At the SevenNet-0 (machine-learned potential) level, DyIrSi3 in I4mm shows a lowest zone-center optical phonon frequency (negative if imaginary) of 69.17 cm⁻¹.

At the r2SCAN+D3(BJ) level, AsS2Sc3Se4 in Cm (under uniaxial strain of +1.5% in the [010] direction) shows a lowest zone-center optical phonon frequency (negative if imaginary) of 62.55 cm⁻¹.

At the PET-OMat-S (machine-learned potential) level, RhTi3Zn2 in P4mm shows a lowest zone-center optical phonon frequency (negative if imaginary) of 113.9 cm⁻¹.

According to r2SCAN+D3(BJ), LiLuO2 in P6_3/mmc has a lowest zone-center optical phonon frequency (negative if imaginary) of -35.62 cm⁻¹, a mean high-frequency relative permittivity of 3.308, a polarization-averaged long-wavelength refractive index of 1.819 and a Δn (n_e − n_o) of -0.237.

According to rVV10, MnO3Si in Pmma (remark: not the ground state) has a lowest zone-center optical phonon frequency (negative if imaginary) of -64.60 cm⁻¹.

According to HSE, Al5Co4Pt in P4/mmm (applied [110]–[001] shear of +1.12%) has a lowest zone-center optical phonon frequency (negative if imaginary) of 57.06 cm⁻¹.

At the r²SCAN level, Au2Se3Si in Cc shows a lowest zone-center optical phonon frequency (negative if imaginary) of 32.29 cm⁻¹.

At the BEEF-vdW level, Cs2MgCdAs2 in P-4m2 shows a lowest zone-center optical phonon frequency (negative if imaginary) of 51.60 cm⁻¹.

According to r²SCAN, F6K2Sn in P-31m has a lowest zone-center optical phonon frequency (negative if imaginary) of -44.23 cm⁻¹, a mean high-frequency relative permittivity of 1.905, a polarization-averaged long-wavelength refractive index of 1.380 and a Δn (n_e − n_o) of -0.005.

At the PET-MAD-S 1.6 (machine-learned potential) level, CsScCdF6 in P312 shows a lowest zone-center optical phonon frequency (negative if imaginary) of 61.04 cm⁻¹.

According to GGA-PBEsol, TiAu4 in I4/m (+1.5% uniaxial strain along [100], other dimensions held) has a lowest zone-center optical phonon frequency (negative if imaginary) of 68.30 cm⁻¹.

According to r²SCAN, BaSrCo2Ga2Sn4 in Amm2 has a lowest zone-center optical phonon frequency (negative if imaginary) of 47.53 cm⁻¹.